r2SCAN meta-GGA gives ScTi4N5 in I4/m a ΔHf of -1.98 eV/atom.